HSE06@PBE gives a 2D form of 2H-tin disulfide (P$\bar{3}$m1) (2-layer stack) an electron affinity of 4.99 eV. When SnS2 (P-3m1) is measured, the electron affinity is 4.16 eV (single crystal, 300 K, slight surface contamination, possible band bending, XPS and IPES).
PET-OMAD-S (machine-learned potential) gives A15 V$_{3}$As an enthalpy of formation of -0.49 eV atom⁻¹.
r²SCAN+D4 predicts that copper replacing zinc (Cu$_{Zn}$) (site 2 of 2) in MgCd$_{3}$Zn$_{2}$O$_{6}$ (magnesium cadmium zinc oxide) (P3m1) (25% Cu substitution) has a total magnetic moment per cell of 1.084 Bohr magnetons and a largest on-site spin moment of 0.706 Bohr magnetons.
DFT (PBEsol) gives the (11-20) surface of α-GeTe (R3m) (10.4 Å film) a specific surface energy of 0.40 J/m².
PBE+D2 predicts that a neutral selenium vacancy (V$_{Se}$) in lithium aluminum selenide (R$\bar{3}$m) (28-atom supercell, referenced to the pure elements) (remark: doubtful: it includes the strain energy of another functional's geometry) has an energy of formation of 3.60 eV.
PBE0@PBE gives a 2D form of antimony selenide (Pnma) (1 layer thick) a calculated bandgap energy of 1.99 eV. In the lab, bulk Sb2Se3 (orthorhombic, Pnma) shows a band gap of 1.2 eV.
DFT-LDA gives LaScNb$_{2}$O$_{8}$ (lanthanum scandium niobium oxide) (C2) a mean separation ⟨d⟩ between niobium and its 4 closest neighbors of 1.891 angstrom.
DFT (PBE) gives LaYTa$_{2}$O$_{8}$ (lanthanum yttrium tantalum oxide) (Cm) a ΔH$_{mix}$ relative to LaTaO$_{4}$ (C2/m) and YTaO$_{4}$ (C2/m) of 13.07 meV/atom.
DFT (PBEsol) gives a neutral silicon vacancy (V$_{Si}$) in fluorite-type nickel disilicide (silicon-rich, 24 atoms/cell) an energy of formation of 1.03 eV.
DFT (PBEsol) predicts that the (110) surface of TiMoSi4 (F222) (4.0 Å film) has a mean nearest-neighbour distance of 2.534 angstrom, a film thickness (nucleus to nucleus) of 2.319 angstrom and a shortest interatomic distance of 2.490 angstrom.
PBE+U predicts that CoNiO$_{2}$ (cobalt nickel oxide) (R$\bar{3}$m) (remark: not the ground state) has a largest on-site spin moment of 2.657 Bohr magnetons.
DFT-LDA predicts that a slab model of the (110) surface of scandium monosulfide (~9 Å thick, outermost Sc replaced by La) has a workfunction of 2.64 eV.
r2SCAN meta-GGA predicts that a slab model of the (010) surface of NbWSi$_{4}$ (niobium tungsten silicide) (~12 Å slab cut parallel to {001} of the tetragonal parent structure, with As occupying the outermost Si sites) has a workfunction of 4.85 eV.
PET-OMAD-S+D3(BJ) (machine-learned potential) gives a 2D form of Sn$_{2}$S$_{3}$Se (Pm) (1 layer thick) a cleaving energy of 0.51 J/m².
DFT-LDA gives GeSb$_{2}$STe$_{3}$ (R3m) (remark: doubtful: the gap is so narrow that the bands may be inverted) a hole effective mass (harmonic mean over directions) of 0.092 m_0.
HSE06 hybrid DFT predicts that LuSi$_{2}$NbO$_{8}$ (I$\bar{4}$m2) has a calculated bandgap energy of 4.23 eV.